Formula	System	Method	Energy difference ΔE with respect to the unstrained lattice [meV atom⁻¹]	Mean biaxial stress (tension positive) [GPa]
19H-SiC	biaxially strained by -1.2% in the (0001) plane	CHGNet 0.3.0+D3(BJ) (machine-learned potential)	3.570	-4.853